Calculated properties

## ScInO3 (scandium indium oxide) (I4/mcm)
PBEsol results
hole mass (harmonic mean over directions): 0.762 m_e

## Y3CCl5 (P-62m)
PBEsol results
remark: doubtful
hole mass (harmonic mean over directions): 0.535 m_e

## MgHfSi2O7 (C2), +2.4% biaxial strain in the (010) plane, other dimensions held
PBE results
hole mass (harmonic mean over directions): 2.632 m_e
energy relative to the unstrained cell: 13.12 meV/atom
mean in-plane stress, positive in tension: 7.086 GPa

## cubic SnCsBr3
WC results
hole mass (harmonic mean over directions): 0.060 m_e